| crystal | symmetry | system | theory | net moment [μB per atom] |
|---|---|---|---|---|
| La₂FeO₄ | I4/mmm | - | DFT (LDA) | 0.38 |
| FeCoPdCu | Pmmm | +1.5% biaxial strain parallel to (001) | LAK | 1.35 |